DFT results

HSE06-D3(BJ)//r²SCAN+rVV10 with a ωB97M-V cluster correction run on amorphous SiO2 with 4.1 × 10¹⁴ OH groups/cm², reaction O-H* + InMe3 → O-InMe2* + CH4 (first ligand exchange), computational cell spanning 1.45 nm^2 (remark: not checked against measurements; one patch of a glass that a learned potential made) finished: pre-reaction adsorption energy (negative = energetically favorable) = -0.83 eV, energy of the separated products relative to the separated reactants = -1.92 eV, relative energy of the adsorbed product state before desorption (separated reactants = 0) = -2.02 eV, volatile by-product desorption energy = 0.10 eV
RPBE//r²SCAN+rVV10 run on clean silicon (001) surface with a 2×1 reconstruction, reaction SnH4(g) → SnH3* + H* (dissociative adsorption) at the two atoms of one dimer (bare Si and bare Si), 2.36 nm² simulation cell (remark: not checked against measurements) finished: ΔE_ads before reaction (negative if bound) = -0.21 eV, reaction energy relative to the separated reactants = -1.92 eV